Simulation summary

Formula & Symmetry & Case & Method & Remark & Result \\
\hline
orthorhombic FeScSi & Pnma & - & r2SCAN meta-GGA & - & density 4.64 g/cm³; energy above competing phases -5 meV/atom; cohesive energy 5.06 eV/atom; states at Fermi level 0.41 per eV per atom \\
A15 Nb3Sn & Pm-3n & - & r2SCAN meta-GGA & the magnetic order is undecided & largest atomic moment 0.10 μB; magnetisation 0.08 T; size of the spin polarisation at Fermi level 19 %; lead of parallel spins over the best other order 1.9 meV per magnetic atom \\
rhombohedral Cr3V3Si2 & R32 & - & r2SCAN meta-GGA & - & volume 11.9 Å³/atom \\
tetragonal V5Si3 & I4/mcm & point defect F_i & r2SCAN meta-GGA & - & volume that one added F atom takes up 11.8 Å³; change of the cell's net moment with one F atom added 0.00 μB \\